Calculated properties

gas-phase dissociation GeMe(OMe)⁺ → Ge(OMe) + CH3⁺ by ωB97M-V//ωB97X-D3(BJ) (remark: not checked against measurements) → E_diss at 0 K 4.29 eV